- Mg₂ZnO₃ (space group I4/mmm), +0.75% equibiaxial strain in (001): DFT-PBE hole effective mass (harmonic mean over directions) 0.852 mₑ
- wurtzite aluminum nitride (space group P6₃mc), +3% axial strain in the [11̄00] direction: DFT-PBEsol hole effective mass (harmonic mean over directions) 0.663 mₑ, E_strained − E_unstrained 9.103 meV per atom, uniaxial stress σ (positive in tension) 9.461 GPa
- titanium orthosilicate (TiSiO₄) (space group F4̄3m): DFT-PBE (remark: doubtful) hole effective mass (harmonic mean over directions) 1.647 mₑ
- zinc-blende GaP (space group F-43m), -2.4% biaxial strain in the (001) plane: revPBE hole effective mass (harmonic mean over directions) 0.227 mₑ [experiment: unstrained GaP (zincblende, F-43m): hole mass 0.5 m_e (300 K)]